First-principles data

[LAK on r2SCAN geometries] amorphous In-Zn oxide (In:Zn = 1:1), O atom (bonded to 3 In; to 3 In and 1 Zn without the defect; 3.07 Å from the defect) at an O vacancy holding two H (charge +2; as one H on metal and a hydroxyl; the missing O was bonded to 2 In and 1 Zn; nearest metals Zn at 1.9 Å, In at 2.0 Å, In at 2.3 Å, In at 3.2 Å and In at 3.4 Å) (remark: such values missed their lab check; a learned potential made the glass): quadrupole coupling C_Q of ¹⁷O = 4.88 MHz
[PBEsol + transition-state theory with r2SCAN vibrations] Ru2Si [Pnma, #62], complex of one Si atom on an Ru site and one Ru vacancy (remark: the same calculation in r2SCAN missed its lab check on diffusion in compounds; a lower path may exist): log10 of the defect's own diffusion coefficient in cm²/s at 300 °C (along a) = -16.7
[CCSD(T)//ωB97X-D3(BJ)] gas-phase dissociative electron attachment e⁻ + SeMe(SMe) → SeMe⁻ + SMe (remark: not checked against measurements): thermochemical threshold energy at 0 K = 0.65 eV
[r²SCAN] a-InGaZnO (In:Ga:Zn = 10:1:1), O atom (bonded to 4 In; 3.18 Å from the defect) at interstitial H (charge -1; as a hydroxyl; nearest metals In at 2.4 Å, In at 2.5 Å, In at 2.6 Å, In at 2.9 Å and In at 3.1 Å) (remark: such values missed their lab check; a learned potential made the glass; it may ionize in a larger cell; metals trap two of the electrons, and in HSE06 such forms are almost never as stable as charge +1): quadrupole coupling C_Q of ¹⁷O = 2.34 MHz, field-gradient asymmetry η = 0.26
[HSE06] c-diindium trioxide, P_O defect (remark: a further charge may be stable; not checked against measurements): highest stable charge = 5 e, lowest stable charge = 0.00 e
[HSE06 on r2SCAN geometries] low-density amorphous InGaZnO4 (5.53 g/cm³), O atom (neighbours Ga at 1.84 Å (which has 3 O), Zn at 2.07 Å (4 O), Zn at 2.12 Å (4 O), In at 2.18 Å (6 O); 2.47 Å from the defect) at an O vacancy (charge +1; the missing O was bonded to 2 In, 1 Ga and 1 Zn; nearest metals Ga at 1.7 Å, Zn at 2.0 Å, In at 2.5 Å, In at 2.9 Å and Ga at 3.2 Å) (remark: a learned potential made the glass; this form is never the stable one in HSE06): net s spin on the atom (in its PAW sphere) = 0.005 electrons, net p spin on the atom (in its PAW sphere) = 0.052 electrons
[transition-state theory on r2SCAN+rVV10] single ruthenium adatom on two pseudomorphic layers of Pd on Ru(0001) (remark: not checked against measurements; the added element's arrangement is assumed; only a scale, as the barrier is under 3 kT): rate per path of hopping in the easiest direction (100 °C) = 1.6e+11 s⁻¹, rate per path of hopping in the easiest direction (250 °C) = 3.4e+11 s⁻¹, rate per path of hopping in the easiest direction (400 °C) = 5.1e+11 s⁻¹
[HSE06] t-HfO2:Sm (P42/nmc) with 6.25% Sm on the cation sublattice and 1.56% charge-compensating V_O on the O sublattice, fully relaxed Hf30Sm2O63 supercell, one special quasi-random structure (remark: not checked against measurements; the tetragonal cell is distorted, and is tetragonal only on average): shortest edge of the pseudocubic cell = 5.092 Å, middle edge of the pseudocubic cell = 5.116 Å, longest edge of the pseudocubic cell = 5.157 Å
[PBE0-D3(BJ)/SMD//B3LYP-D4 with no outer waters and a literature proton hydration energy] aqueous half-reaction [Ti(OH)4(H2O)2] + e⁻ ⇌ [Ti(OH)4(H2O)]⁻ + H2O (remark: the same calculation in ωB97M-V/SMD missed its lab check; the method's mean absolute error on like measurements is 0.38 V): standard reduction potential vs SHE = -1.14 V
[r2SCAN+rVV10] Mg single atom on free-standing 1L h-BN with a 5-7-7-5 Stone-Wales defect, as adsorbed, incident from above (remark: the atom heals the defect): Bader charge of Mg = 0.08 e, Hirshfeld moment of Mg = 0.00 μB, net spin moment = 0 μB, shortest Mg-B distance = 3.67 Å
[r²SCAN] in-plane diffusion of Ge in the Σ = 7 (321)[-111] symmetric tilt grain boundary of Al (fcc) (remark: this method missed its lab check): segregation energy from its most stable site in bulk Al (negative if bound) = -0.40 eV
[r²SCAN] LuSi [Cmcm], interstitial O: relaxation volume (192-site supercell) = 7.3 Å³, distance from the defect atom to the nearest Lu atom = 2.20 Å, Bader charge of the O defect atom = -1.40 e
[HSE06 at r2SCAN's lattice] low quartz (silicon(IV) oxide), B_Si–N_O complex, C1 geometry, q = +1: mean distance from B to 2 O neighbours (for the defect's B) = 1.325 Å, bond length N-O (at the defect) = 1.324 Å
[CCSD(T) with measured sublimation enthalpies] reaction MoCp(CO)2(NO)(g) + 3/2 N2H4(g) → Mo(s) + 4 HCN(g) + 3 CO(g) + 7/2 H2(g): reaction enthalpy at 298 K = 2.62 eV
[rev-vdW-DF2 with HSE06 band edges] 2H-molybdenum(IV) selenide, Ru_i defect, μi = μi(pure element) for every species (remark: a lower state may be missing; not checked against measurements): formation energy with Fermi level in mid gap = 3.55 eV, most stable charge with Fermi level in mid gap = -1 e
[HSE06] monoclinic hafnium(IV) oxide [P21/c, #14], Pd_Hf defect, M_tot = 1 μ_B at q = -1, M_tot = 0 μ_B at q = -2, metastable state at q = -2 (remark: a lower electronic state was found): mass-weighted displacement ΔQ between the charge states (-1/-2) = 2.45 amu^½ Å, largest displacement of an atom between the charge states (-1/-2) = 0.26 Å
[r2SCAN-D4/SMD//B3LYP-D4] the aqueous oxidation of the Si-Si bond of Si(BH3⁻)(SiH3)(OH)-SiH3 (a cluster model of silicon with boron) by HO2⁻, 3 further explicit waters, etchant at 1 mol/L, an alternative to the lowest path found, one-step oxidation (remark: this method missed its lab check; continuum solvation is poor at so high a charge): Gibbs energy barrier at 25 °C (largest rise from the reactants or any minimum reached first) = 22.9 kJ/mol
[DD-PBE0] peroxide O-O dimer (self-trapped holes, defect charge +2) in amorphous In-Zn-O (2:1 In:Zn) (remark: a learned potential made the glass; not checked against measurements, and a related check on crystals missed): standard deviation over sites at the top of the valence band of the transition level (+2/0) = 0.11 eV, standard deviation over sites at the top of the valence band of the transition level above valence band (+2/0) = 0.09 eV
[optB88-vdW//rev-vdW-DF2] (CH3)3CN(ads) on tetragonal WSi2(112), Si termination, A = 1.24 nm² (remark: not checked against measurements; the surface itself rearranges; may be far too high, as forms that rebuild the surface were set aside): mean formation energy per adsorbate (4.8 per nm², against CH4(g), NH3(g) and H2(g)) = 2.75 eV
[B2GP-PLYP-D3(BJ)//ωB97X-D3(BJ)] gas-phase electron-impact dissociative ionization WCl + e⁻ → Cl⁺ + W + 2e⁻ (remark: not checked against measurements; a ground state's spin is unsure): thermochemical threshold energy at 0 K = 17.21 eV
[r²SCAN] an O vacancy in a stack of monoclinic HfO2(010) between W(110) electrodes, 4.2 Å from the electrode's outer plane at interface 1, in the monoclinic HfO2, at a site bonded to 3 Hf, 9.4×10¹³ per cm² (remark: one site in one model): number of Bader electrons that the electrode gains from the defect = 0.00, shortest distance across the vacancy, Hf-Hf = 3.32 Å
[ωB97M-V//ωB97X-D3(BJ)] gas-phase electron-impact dissociative ionization HOCO + e⁻ → O⁺ + C(OH) + 2e⁻, parent molecule: hydroxyformyl radical (remark: not checked against measurements): thermochemical threshold energy at 0 K = 20.34 eV
[PBEsol ΔSCF on r2SCAN+rVV10 geometries] RuAl(110) (clean surface), C atom (bonded to O and Ru, and to 2 Ru and Al of the surface; one of 3 alike) of intact adsorbed tricarbonyl(2,3-dimethylbutadiene)ruthenium, surface concentration Γ = 1.00 nm⁻² (remark: its lab check passed, but had no case like this; at best metastable, as a reacted form is lower): core-level C 1s binding energy (from the Fermi level, calibrated to one measured line) = 285.58 eV
[r²SCAN] zirconium(III) nitride [Fm-3m, #225], C_i defect, C kicks out one N and occupies its site, CH4 and H2 partial pressures of 1 bar each, neglecting compound formation (remark: not checked against measurements): log10 of the solubility in C atoms per host atom (100 °C) = -60.9, log10 of the solubility in C atoms per host atom (400 °C) = -31.2, log10 of the solubility in C atoms per host atom (800 °C) = -17.2
[ωB97X-D3(BJ)] product complex of the gas-phase silylation NiCp2 + SiH4 → Ni(SiH3)Cp + CpH, S = 1: entropy at 298 K and 1 bar relative to the separated reactants = -100.2 J/(mol K), total Hirshfeld charge on the first reactant's atoms = 0.19 e, net spin population on the first reactant's atoms = 1.86
[r2SCAN on r2SCAN+rVV10 geometries] pristine CoSi2(111) terminated by a complete Si–Co–Si triple layer, reacted ZnMe2 (split into CH3Zn (on Co) and CH3 (on Si)), surface concentration Γ = 0.91 nm⁻² (remark: other products may be lower): work function with the adsorbate = 5.08 eV
[PBE0-D4//rev-vdW-DF2] solid Ni(C13H15)2 (C13H15 has SMILES CC(C)(C)[c-]1ccc2ccccc21), molecular solid, P-1, 2 f.u. per primitive cell (remark: the same calculation in rev-vdW-DF2 missed its lab check on differences between like compounds; the crystal's structure is less sure, from a coarse mesh): static sublimation energy (no vibrations) = 123.4 kJ/mol, sublimation enthalpy at 298 K (estimated as the static energy minus 2RT) = 118.4 kJ/mol, D4 dispersion part of the static sublimation energy = 146.3 kJ/mol
[r2SCAN-D4//ωB97X-D3(BJ)] gaseous SnCl(NMe2), name: chloro(dimethylamido)tin (remark: not checked against measurements): vertical ionization energy = 8.29 eV, vertical electron affinity = 0.57 eV, adiabatic electron affinity = 0.90 eV, anion vertical detachment energy = 1.55 eV
[B3LYP-D4/C-PCM] second intermediate in Si–O bond cleavage of Si(OH)3-OSi(OH)3 (SiO2 cluster model) by HF in water, 3 further explicit waters, etchant at 1 mol/L, associative path; at this point: adduct: Si-O distance (bond to the leaving group) = 1.897 Å, Si-F distance (new bond) = 1.698 Å, angle between the new bond and the bond to the leaving group = 180 degrees
[r2SCAN + Boltzmann transport with a constant mean free path] ZnCaSi [P63/mmc, #194], r²SCAN geometry (remark: not checked against measurements): transverse orbital magnetoresistance Δρ/ρ (averaged over three axes, with field times mean free path at 100 T nm) = 1.7 %, transverse orbital magnetoresistance Δρ/ρ (averaged over three axes, with field times mean free path at 1000 T nm) = 110 %, longitudinal orbital magnetoresistance Δρ/ρ (averaged over three axes, with field times mean free path at 100 T nm) = 0.18 %, longitudinal orbital magnetoresistance Δρ/ρ (averaged over three axes, with field times mean free path at 1000 T nm) = 3.8 %
[r2SCAN ΔSCF on r2SCAN+rVV10 geometries] bare (111)-oriented copper surface, O atom (bonded to H and S) of intact adsorbed MeSO3H, surface concentration Γ = 1.14 nm⁻² (remark: its lab check passed, but had no case like this): core-level O 1s binding energy (from the Fermi level, calibrated to one measured line) = 533.25 eV
[optB88-vdW//rev-vdW-DF2] conversion of cyclo[CH2CH2CH2CH2CH2]* to cyclo[CH2CH2CH2CH2CH]* + H* over Si-terminated t-MoSi2(112) (t = tetragonal) (remark: the same calculation in rev-vdW-DF2 missed its lab check): activation barrier from the adsorbed reactant = 1.36 eV, energy of the transition state relative to the gas-phase reactant = 0.84 eV